Ge11Si in Pm; WC; calculated gap between filled and empty levels: 0.113 eV
Rb3RhF6 in P-1; PBEsol+DMFT; largest lasting moment of a d shell in the paramagnet: 0.023 μB; largest instantaneous moment of a d shell: 0.790 μB
tetragonal Ba6CaMg(100) slab in I4/mmm, 15.9 Å thick; DFT-LDA; density of states within about 0.2 eV of the Fermi level: 1.152 states/eV per atom
hexagonal ZrNiGe(11-20) slab in P63mc, 6.1 Å thick; HSE06 hybrid DFT; work function: 4.37 eV
YSi3 in I4/mmm, Yb substituting for Y (site 1 of 2), 1 in 8; r2SCAN meta-GGA (remark: doubtful: the average over energy may be far from the value at the Fermi level itself, and can even change the other way); density of states within about 0.4 eV of the Fermi level: 0.363 states/eV per atom
rhombohedral ZrS2 (zirconium disulfide) in R-3m, two-dimensional crystal, 5-layer stack; HSE06+D3; calculated band gap: 1.85 eV; vs experiment: bulk ZrS2 (1T, P-3m1): band gap 1.68 eV
monoclinic LaInO3 (lanthanum indate) in P21/m, neutral v_La defect, 30-atom supercell; DFT (PBEsol); net spin moment of the cell: 3 μB; largest spin moment on one atom: 0.480 μB
orthorhombic Mg2RhIn3 in Pmma, neutral v_Mg defect (10-fold site), 24-atom supercell; HSE06 hybrid DFT; density of states within about 0.4 eV of the Fermi level: 0.340 states/eV per atom
A15 V3Pt in Pm-3n, Co_V defect, 1 of 24 replaced; DFT (PBEsol); density of states within about 0.4 eV of the Fermi level: 1.203 states/eV per atom
triclinic Ag4Sn2Se5 in P-1, P_Se defect (next to 6 Sn), 1 of 15 replaced; r²SCAN+SOC; density of states within about 0.4 eV of the Fermi level: 0.463 states/eV per atom
21R-silicon carbide, S_C defect (site 6 of 7), 4.76% S-doped; SOGGA11 (remark: doubtful); net spin moment of the cell: 0.234 μB; largest spin moment on one atom: 0.007 μB
AuAsTe in Pca21, sheet, 1 layer; v2-sregTM; ionization energy: 4.81 eV
Pd5InSb in P4/mmm, Co substituting for Pd (12-fold site), 1 in 20; DFT (PBEsol); density of states within about 0.4 eV of the Fermi level: 0.362 states/eV per atom; spin polarisation near the Fermi level: -34.66 %; net spin moment of the cell: 0.970 μB; largest spin moment on one atom: 1.371 μB
Fe10GaAl5 in C2; DFT (PBEsol); density of states within about 0.4 eV of the Fermi level: 0.770 states/eV per atom; spin polarisation near the Fermi level: -37.09 %; largest spin moment on one atom: 2.277 μB
Cu in Fm-3m, V substituting for Cu, 3.7% V; r²SCAN+rVV10; density of states within about 0.4 eV of the Fermi level: 0.363 states/eV per atom; spin polarisation near the Fermi level: 14.81 %; net spin moment of the cell: 2.794 μB; largest spin moment on one atom: 2.084 μB
rhombohedral Sc4RuZnGa2(10-10) slab in R-3m, 6.7 Å thick; BEEF-vdW; work function: 3.70 eV